Computed values

Mo2NbZrS8 (space group #156), indium substituting for molybdenum (site 2 of 2), on 1 of 6 sublattice sites by PBE+D3(BJ) -> energy of substitution 3.9 eV